According to r2SCAN, an O atom (bonded to 1 In, 1 Ga and 1 Zn; to 1 In and 1 Ga without the defect; 2.62 Å from the defect) at an O vacancy holding two H (charge 0; as two H on metals; the missing O was bonded to 2 In, 1 Ga and 1 Zn; nearest metals Ga at 1.7 Å, Zn at 2.0 Å, In at 2.2 Å, In at 2.6 Å and Zn at 3.3 Å) in amorphous InGaZnO4 generated with a cooling rate of 3 K/ps (remark: such values missed their lab check; a learned potential made the glass) has a quadrupole coupling C_Q of ¹⁷O of 4.01 MHz and a field-gradient asymmetry η of 0.82. According to HSE06 on r2SCAN geometries, an O atom (neighbours Ga at 1.86 Å (which has 5 O), Ga at 1.93 Å (4 O), In at 2.07 Å (6 O); 3.8 Å from the defect) at an O vacancy holding two H (charge 0; as two H on metals; the missing O was bonded to 3 Ga; nearest metals Ga at 2.0 Å, Ga at 2.0 Å, Ga at 2.5 Å, Ga at 3.2 Å and Ga at 3.6 Å) in amorphous ternary oxide containing indium and gallium in a mole ratio of 1 to 5 (remark: such values missed their lab check; a learned potential made the glass) has a quadrupole coupling C_Q of ¹⁷O of 4.99 MHz and a field-gradient asymmetry η of 0.34.